* oxygen vacancy with incorporated fluorine near the interface between amorphous HfO2 and the amorphous InGa3Zn2O8 beneath it, distance from interface 2 into the amorphous InGa3Zn2O8: 0.7 Å: HSE06 (remark: one site in one model; a lower structure may be missing; not checked against measurements) F dissociation energy to interstitial F 5.4 Å into a-InGa3Zn2O8, EF at the VBM of a-InGa3Zn2O8 -1.64 eV, binding energy versus interstitial F 5.4 Å into amorphous InGa3Zn2O8, positive if bound, EF at the center of the a-InGa3Zn2O8 band gap 1.22 eV, F binding energy relative to interstitial F 5.4 Å into a-InGa3Zn2O8, positive if bound, EF at the CBM of a-InGa3Zn2O8 1.76 eV